DFT results

With r2SCAN shifted to the HSE06 gap, we obtain for CdPt3O6 (Cmmm) a refractive index along the a axis at 589 nm of 3.22, a refractive index n along [010] at λ = 589 nm of 3.27 and a nc(589 nm) of 2.57. With r2SCAN, we obtain for Sr₂SmCu₂GaO₇ (Ima2) an elastic constant C11 of 188 GPa, an elastic constant C12 of 79.1 GPa, an elastic constant C13 of 73.1 GPa, an elastic constant C22 of 231 GPa, an elastic constant C23 of 86.3 GPa and an elastic constant C33 of 255 GPa. Calculations on francium silver titanium selenide (Fr₂Ag₂TiSe₄) (C222) with r2SCAN+rVV10 yield a volume of 31 Å3/atom. Calculations on calcium arsenide (CaAs) (P6₃/mmc) with r2SCAN+rVV10 (remark: metallic, and in good metals electrons carry most of the heat) yield a ratio of bulk to shear moduli (K/G) of 1.55, a longitudinal speed of sound of 5.20 km/s, a transverse sound velocity of 3.06 km/s, an average acoustic velocity of 3.39 km/s, a Debye temperature (ΘD) of 342 K and a κph,min of 0.72 W m-1 K-1. Calculations on sodium lithium protactinium telluride (NaLi₃Pa₂Te₆) (C2/m) with r2SCAN+rVV10 shifted to the HSE06 gap yield a RI (long-wavelength limit) of 2.68, an optical dielectric constant of 7.18, a refractive index at a wavelength of 589 nm of 2.96, a Δn(λ → ∞) of 0.156, an optical birefringence at 589 nm of 0.178 and a direct absorption onset at α = 1 μm⁻¹ of 1.54 eV. Calculations on NaRh₂GeAs (I4mm) with r2SCAN yield an ε1 at 633 nm of 8.1 and an ε″(633 nm) of 16. With r2SCAN, we obtain for hafnium iron boride (HfFe₃B₂) (P6/mmm) a color coordinate L* of 80, a CIELAB a* of -2, a CIELAB b* (+ yellow, − blue) of 9 and a chroma (C*ab) of 9. Calculations on the Sc-Ir-Sn compound Sc₃Ir₂Sn (P4/mmm) with r2SCAN yield a total DOS at the Fermi energy calculated with SOC of 0.32 per eV per atom.